With PBEsol ΔSCF on HSE06 geometries, we obtain for an O atom (bonded to 2 Si at 1.65 Å with an angle of 143°; 1.7 Å from the defect's centre; at the interface) at a Si dangling bond (backed by two Si and one O) (charge 0; spin moment 1 μB; 0.6 Å into the Si from the interface) in a stack of HfSiO4 on (001)-oriented Si (remark: atoms' shifts narrowly missed their lab check; one small model of the interface; the mean of any spin-split line) an O 1s core-level shift relative to the same atom in the defect-free structure of -0.09 eV.

Calculations on a missing O atom neighboring a missing Hf atom (V_O–V_Hf) in zircon-type HfSiO4 (charge 0, atom: O with 1 O at 1.49 Å and 1 Si at 1.70 Å, 1.9 Å from the defect) with PBEsol ΔSCF on r²SCAN geometries (remark: such values missed their lab check; less sure, as charge may have moved towards the hole) yield a ΔE_B(O 1s) relative to the perfect crystal of 1.60 eV.